amorphous SiO2 with 4.1 F per nm², surface Si atom (bonded to 4 O, and to O of the adsorbate; 1.3 Å below the adsorbate-free surface's top heavy atom) beside intact adsorbed Hf(OMe)4, coverage 0.69 per nm² by r2SCAN on r2SCAN+rVV10 geometries (remark: one small patch, and a learned potential made the glass; the surface is metastable, as it has a lower form; at best metastable, as a reacted form is lower) → Bader atomic charge q(Si) in the electronic ground state 3.25 e, net Bader charge of the core-ionized silicon atom, core-hole charge included 3.44 e
reaction Al(MeCp)I* → Al(MeCp)* + I* on Al-terminated D023-ZrAl3(110) by harmonic transition-state theory on RPBE//rev-vdW-DF2 (remark: no saddle was found on the path) → log10(k_rev/s⁻¹) at 300 °C, per site at unit coverages 9.6
Cl-terminated (-111) surface of monoclinic HfO2 with 9.2 Cl atoms per nm², reaction Hf* + 4 Cl* + 3 Hacnac(g) → Hf vacancy + HfCl(acnac)3(g) + 3 HCl(g) (acnac = 4-iminopent-2-en-2-olate) at a top Hf atom (originally bonded to 4 O and 3 Cl), cell area 1.31 nm² by rev-vdW-DF2//r2SCAN+rVV10 (remark: r2SCAN+rVV10 missed its lab check on which materials etch; includes the strain of a crowded layer; may include a rearrangement of the surface) → ΔE_overall per atom removed 0.57 eV
amorphous In-Ga-Zn-O (In:Ga:Zn = 3:2:1), Ga atom (bonded to 4 O at 1.81 to 1.99 Å), no defects, quench #3 by r2SCAN with semicore states (remark: such values missed their lab check; a learned potential made the glass) → ⁷¹Ga QCC (C_Q) -32.0 MHz
4H-SiC (P63mc, #186), complex of substitutional beryllium on the silicon site and substitutional vanadium on the silicon site, 4H polytype, charge -2, spin 1/2, on the hexagonal site of Si and the quasi-cubic site of Si, about Cs symmetry, nucleus: Be with 4 C at 1.88 to 1.96 Å, part of the defect, 2.9 Å from the atom with the most spin by r2SCAN on HSE06 geometries → isotropic hyperfine coupling constant for ⁹Be 0.54 MHz, dipolar hyperfine coupling constant T of ⁹Be (A∥ = a_iso + 2T) -0.41 MHz, ⁹Be nuclear quadrupolar coupling constant C_Q 0.47 MHz, N↑ − N↓ in the atom's Voronoi cell -0.006 electrons
YAG (Y3Al5O12) (Ia-3d), Bi on Y's site by r2SCAN with HSE06 band edges (remark: a further charge may be stable) → most positive stable charge state 2 e, lower end of the stable charge-state range 0.00 e
monoclinic ZrO2 (P21/c), N on O's site next to Sr on Zr's site, in its lowest form at each charge by DD-r2SCAN (remark: not checked against measurements) → ε(2+/3+) − E_v 1.50 eV, rate of change with pressure of E_T − E_V for the (+3/+2) level 18 meV/GPa, ∂(E_CBM − ε(+3/+2))/∂P -16 meV/GPa
amorphous In-Zn oxide (In:Zn = 1:2), Zn atom (bonded to 4 O; 3.65 Å from the defect) at interstitial H (charge -1; as a hydroxyl; nearest metals Zn at 2.5 Å, Zn at 2.5 Å, In at 2.7 Å, In at 2.9 Å and Zn at 3.0 Å) by DFT-r2SCAN (remark: not checked against measurements; a learned potential made the glass; it may ionize in a larger cell; metals trap two of the electrons, and in HSE06 such forms are almost never as stable as charge +1; includes a lasting rearrangement of the glass; without the cell's charged background, about 0.2 eV higher per unit of positive charge; with the core hole its sign may differ) → ΔE_B(Zn 1s, initial state) with respect to the pristine-film Zn average -0.35 eV, initial-state Zn 1s core-level shift (CLS) from the same atom's binding energy in the pristine structure -0.17 eV
HfZrO4 (P-1), Pt on Hf's site, an ordered alloy, with the pure elements as reservoirs by DFT-HSE06 (remark: a hybrid suits this metal reservoir poorly; not checked against measurements) → formation energy ΔE_f with the Fermi level at the center of the bandgap 10.52 eV, lowest-formation-energy charge state at midgap 0.00 e, defect formation energy ΔH_D,q (q = +2, E_F = E_V) 9.65 eV, defect formation energy ΔH_D,q (q = +1, E_F = E_V) 9.68 eV, defect formation energy ΔH_D,q (q = 0, E_F = E_V) 10.52 eV, defect formation energy ΔH_D,q (q = -2, E_F = E_V) 16.41 eV
amorphous Ga-Zn oxide (Ga:Zn = 1:1), O vacancy (charge +1; the missing O was bonded to 2 Ga and 1 Zn; nearest metals Ga at 1.6 Å, Ga at 2.0 Å, Zn at 2.4 Å, Zn at 3.1 Å and Zn at 3.2 Å) by DFT-HSE06 (remark: not checked against measurements; a learned potential made the glass) → energy relative to the average of the two neighboring charge states (positive if this form is never stable) 1.34 eV
F diffusion along the coincidence interface of Rh(111) with Al-terminated α-Al2O3(0001), matched at 3:1 surface cells, rotated by 30°, Al2O3 strained by -2.2% and -2.2% by DFT-PBEsol (remark: the same calculation in r2SCAN missed its lab check; an idealized interface; some host atoms leave their sites in the lowest form; the cell's two interfaces act on each other across the thin layer) → activation energy in the easiest direction minus the bulk value -0.30 eV, Q_gb,min − Q_bulk + E_seg -2.82 eV
bare Mo(110) slab, surface Mo atom (bonded to 10 Mo, and to C of the adsorbate; level with the adsorbate-free surface's top heavy atom) beside intact adsorbed Pt(MeCp)Me3, 0.89 nm⁻² coverage by r2SCAN+rVV10 (remark: partly dissociated, with a bond stretched by over 18%) → d_min(Mo–Mo) 2.64 Å, largest bond length d(Mo–Mo) 3.16 Å, d(Mo–C_ads) 2.41 Å
amorphous In-Ga-Zn oxide (In:Ga:Zn = 2:1:2), O atom (bonded to 2 Ga and 1 Zn at 1.84 to 1.93 Å), defect-free, quenched sample 6 by r2SCAN with semicore states (remark: such values missed their lab check; a learned potential made the glass) → ¹⁷O quadrupolar coupling constant C_Q 4.70 MHz
sinoite (Si2N2O), carbon–oxygen defect pair (C_N–O_N), charge +1, spin 1/2, about C1 symmetry, nucleus: Si with 1 O at 1.62 Å, 2 N at 1.71 to 1.73 Å and 1 C at 1.82 Å, 1.82 Å from the atom with the most spin by DD-PBE0 on HSE06 geometries (remark: the isotropic part lacks core polarization) → isotropic hyperfine interaction with the ²⁹Si nucleus 36.5 MHz, A_dip(²⁹Si) (A∥ = A_iso + 2A_dip) -1.00 MHz
short-circuited Cr(001)/BaTiO3(001)/Cr(001) capacitor with a tetragonal P4mm film, 16 cation planes thick, ending in TiO2 below and BaO above, bcc Cr strained to fit the film, abrupt single-domain model, polarized away from the top interface, at the interface that the polarization points away from by r2SCAN+rVV10 (remark: not checked against measurements) → areal density of O(film)–Cr(electrode) contacts 6.4 per nm², shortest O(film)–Cr(electrode) distance 1.75 Å, average length of interfacial contacts between O atoms of the film and Cr atoms of the electrode 1.75 Å, areal density of Ba(film)–Cr(electrode) contacts 31.8 per nm², shortest Ba(film)–Cr(electrode) distance 2.76 Å, average length of interfacial contacts between Ba atoms of the film and Cr atoms of the electrode 3.49 Å
initially bare ZrN(100) after replacing 9.5 N per nm² with O, removal of one surface atom as NO(g), cell area 0.84 nm² by r2SCAN+rVV10 (remark: not checked against measurements; an upper bound) → ΔE_removal at the most favorable site found, with any ligands drawn from the surface 10.14 eV
hafnon (HfSiO4), fluorine–silicon defect pair (F_O–Si_Hf), charge +2, spin 1/2, about C1 symmetry, nucleus: O with 1 Si at 1.57 Å and 1 Hf at 2.06 Å, 2.55 Å from the atom with the most spin by DFT-HSE06 → ¹⁷O principal hyperfine coupling constant (smallest in magnitude) 1.13 MHz, intermediate-magnitude principal value of the ¹⁷O hyperfine tensor 1.40 MHz, largest-magnitude principal value of the ¹⁷O hyperfine tensor -46.2 MHz, core-polarization contribution to the ¹⁷O isotropic hyperfine coupling constant 13.2 MHz
thermal ALD of RuAl on Al/Ru-terminated RuAl(110) from Ru(Me-amd)2(CO)2, then AlH(CH3)2, doses: 10 Pa for 2 s then 100 Pa for 10 s, with 5 s purges, Me-amd: N,N'-dimethylacetamidinate by a mean-field microkinetic model on RPBE//rev-vdW-DF2 (worse than guessing on published processes) (remark: this model missed its lab check; the precursor already loosens a ligand as it lands; the model has no sink for the precursor's carbon, so any that stays limits growth; no growth of RuAl, with solid C favoured; that may be false, as this functional puts deposition too far uphill) → net growth per cycle of aluminum at a deposition temperature of 100 °C 0.00 atoms/nm², net growth per cycle of ruthenium at a deposition temperature of 100 °C 0.00 atoms/nm²
single Y adatom supported on a WS2 monolayer sheet by DFT-PBEsol (remark: the same calculation in r2SCAN+rVV10 missed its lab check on barriers; assumes that the spin changes freely along the path) → surface migration energy by the hopping mechanism, easiest direction 0.558 eV
wurtzite GaN (P63mc, #186), interstitial iron, q = +2, 4 unpaired e⁻, directional avg., excl. free-carrier scattering by PBEsol (partly with r2SCAN force constants) + T-matrix and Boltzmann transport (remark: the same calculation in r2SCAN missed its lab check on dopants that give free carriers; the defect's scattering is probably a little low; leaves out scattering by the defect's spin or reorientation) → κ_lat(300 K) at a defect concentration of 1×10¹⁷ cm⁻³ 224 W/m-K, k_L (300 K, defect conc. 1e18 cm⁻³) 218 W/m-K, phonon contribution to the thermal conductivity at 300 K with 1 × 10¹⁹ defects per cm³ 178 W/m-K, phononic thermal conductivity at 300 K with 1 × 10²⁰ defects per cubic centimeter 89.8 W/m-K, lattice thermal conductivity at 300 K for a defect concentration of 1 × 10²¹ cm⁻³ 33.2 W/m-K
bare InAs(111)B-(2×2), reaction Ga(C2H5)3(g) → Ga(C2H5)2* + C2H5* (dissociative adsorption) at two atoms of one trimer (bare As and bare As), surface supercell of 1.92 nm² by HSE06-D3(BJ)//r2SCAN+rVV10 (remark: r2SCAN+rVV10 missed its lab check on barriers) → activation energy with respect to the adsorbed reactant 1.57 eV, E_TS relative to separated reactants 0.44 eV, max(E_j − E_i) over all states i and later states j of the reaction path 1.57 eV
CoSi2 (Fm-3m, #225), chromium–vacancy defect pair (Cr_i–V_Co), in a hole beside the vacant site by DFT-r2SCAN (remark: not checked against measurements; it's magnetic in only some functionals) → formation energy referenced to Cr substituting for Co -0.85 eV, relative formation energy of Cr (most stable site = 0) under extreme Co-rich conditions, at which a native defect forms at no energy cost 1.53 eV, relative formation energy of Cr (most stable site = 0) under extreme Si-rich conditions, at which a native defect forms at no energy cost 0.59 eV, formation energy relative to the most stable Cr site, at the midpoint of the chemical potential range 1.06 eV
the aqueous oxidation of the Si-H bond of SiH(SiH3)2-H (a cluster model of silicon) by H2O2, 2 further explicit waters, etchant at 1 mol/L, multistep oxidation by DLPNO-CCSD(T)/CBS//B3LYP-D4 plus ωB97M-V/SMD solvation (remark: this method missed its lab check; the change with temperature is unreliable) → log10 of the reaction rate per bond in 1/s from the Eyring equation at 80 °C with 1 M etchant -9.7
H_O (one H on an O site) in amorphous In-Si-Zn oxide with In:Si:Zn = 3:1:2, q = 0, d(H–In) = 1.87, 2.09, 2.32 Å, shortest d(H–O) = 2.60 Å by DFT-r2SCAN (remark: a learned potential made the glass) → H Bader charge -0.48 e